First-principles data

With r2SCAN+rVV10, we obtain for the reaction H(g) + NH2* → NH* + H2(g) (abstraction by a radical) at a surface C atom on otherwise H-covered 2×1 surface of diamond(001) (C-H at a neighbouring site, 1.01 nm² periodic surface cell) a d(H–H) at the TS (bond formed) of 0.96 Å, a R(N-H) in the transition-state geometry, bond broken of 1.24 Å and a lower bound on the imaginary frequency of the transition state of 1338 cm-1.